First-principles data

monoclinic HfO2 [P21/c], Sn on Hf's site next to interstitial N, charge +2, spin 1/2, about C1 symmetry, nucleus: N with 2 O at 1.34 to 1.37 Å and 4 Hf at 2.38 to 2.94 Å, part of the defect and with the most spin by r²SCAN on HSE06 geometries (remark: in a test radical the isotropic part was over 25% off the all-electron value) -> ¹⁴N isotropic hyperfine coupling constant 61.2 MHz, ¹⁴N anisotropic hyperfine constant b (A∥ = a + 2b) 42.4 MHz
c-BN, nearest-neighbor C_N–Mg_B pair, charge +1, spin 1/2, about C1 symmetry, nucleus: N with 4 B at 1.55 to 1.58 Å, 2.39 Å from the atom with the most spin by DD-PBE0 on HSE06 geometries (remark: probably depends on the cell's size) -> ¹⁴N isotropic hyperfine coupling constant 4.20 MHz, ¹⁴N anisotropic hyperfine constant b (A∥ = a + 2b) 3.66 MHz, C_Q(¹⁴N) 0.46 MHz, net spin within the atom's Voronoi cell 0.057 electrons
AlN, nearest-neighbor B_Al–V_N pair, charge 0, spin 1/2, about Cs symmetry, nucleus: N with 1 B at 1.62 Å and 3 Al at 1.91 to 1.94 Å, 1.62 Å from the atom with the most spin, mean of 2 alike by PBEsol on HSE06 geometries -> ¹⁴N isotropic hyperfine coupling constant 7.40 MHz, ¹⁴N anisotropic hyperfine constant b (A∥ = a + 2b) 1.57 MHz, C_Q(¹⁴N) 1.35 MHz, net spin within the atom's Voronoi cell 0.034 electrons
GaN, nearest-neighbor Ca_Ga–P_N pair, charge 0, spin 1/2, about C3v symmetry, nucleus: N with 3 Ga at 1.88 to 1.91 Å and 1 Ca at 2.18 Å, 3.56 Å from the atom with the most spin, mean of 3 alike by r²SCAN on HSE06 geometries (remark: in a test radical the isotropic part was over 25% off the all-electron value) -> ¹⁴N isotropic hyperfine coupling constant 1.41 MHz, ¹⁴N anisotropic hyperfine constant b (A∥ = a + 2b) 1.17 MHz
β-Si3N4 [No. 176], nearest-neighbor B_Si–Mg_Si pair, charge 0, spin 1/2, about C1 symmetry, nucleus: N with 2 Si at 1.63 to 1.66 Å and 1 Mg at 1.95 Å, 2.63 Å from the atom with the most spin by r²SCAN on HSE06 geometries (remark: in a test radical the isotropic part was over 25% off the all-electron value) -> ¹⁴N isotropic hyperfine coupling constant 6.34 MHz, ¹⁴N anisotropic hyperfine constant b (A∥ = a + 2b) 3.05 MHz
cubic diamond (C), nearest-neighbor B_C–N_C pair, charge -1, spin 1/2, about Cs symmetry, nucleus: N with 2 C at 1.45 Å and 1 B at 1.52 Å, part of the defect, 2.0 Å from the atom with the most spin by DD-PBE0 on HSE06 geometries -> ¹⁴N isotropic hyperfine coupling constant 92.4 MHz, ¹⁴N anisotropic hyperfine constant b (A∥ = a + 2b) 12.0 MHz, C_Q(¹⁴N) -4.06 MHz, net spin within the atom's Voronoi cell 0.210 electrons
sinoite (Si2N2O), point defect Bi_Si, charge -2, spin 1/2, about C1 symmetry, nucleus: N with 2 Si at 1.64 Å, 2.65 Å from the atom with the most spin by PBEsol on HSE06 geometries (remark: this charge is never the stable one) -> ¹⁴N isotropic hyperfine coupling constant 31.4 MHz, ¹⁴N anisotropic hyperfine constant b (A∥ = a + 2b) 5.34 MHz, net spin within the atom's Voronoi cell 0.120 electrons
cubic Y2O3 [No. 206], nearest-neighbor N_O–H_i pair, charge -1, spin 1/2, about C1 symmetry, nucleus: N with 1 H at 1.03 Å and 4 Y at 2.32 to 2.43 Å, part of the defect, 2.43 Å from the atom with the most spin by DD-PBE0 on HSE06 geometries (remark: this charge is never the stable one) -> ¹⁴N isotropic hyperfine coupling constant 3.05 MHz, ¹⁴N anisotropic hyperfine constant b (A∥ = a + 2b) 0.23 MHz, C_Q(¹⁴N) 2.71 MHz, net spin within the atom's Voronoi cell 0.005 electrons
α-Al2O3 [No. 167], nearest-neighbor Mg_Al–N_O pair, charge 0, spin 1, about C1 symmetry, nucleus: N with 3 Al at 1.91 to 2.25 Å and 1 Mg at 2.30 Å, part of the defect and with the most spin by PBEsol on HSE06 geometries -> ¹⁴N isotropic hyperfine coupling constant 13.0 MHz, ¹⁴N anisotropic hyperfine constant b (A∥ = a + 2b) -17.6 MHz, C_Q(¹⁴N) -5.44 MHz, net spin within the atom's Voronoi cell 1.418 electrons
zircon-type HfSiO4, nearest-neighbor Al_Si–N_O pair, charge +3, spin 1/2, about C1 symmetry, nucleus: N with 1 O at 1.16 Å, part of the defect and with the most spin by PBEsol on HSE06 geometries -> ¹⁴N isotropic hyperfine coupling constant 10.5 MHz, ¹⁴N anisotropic hyperfine constant b (A∥ = a + 2b) 38.2 MHz, C_Q(¹⁴N) 6.41 MHz, net spin within the atom's Voronoi cell 0.667 electrons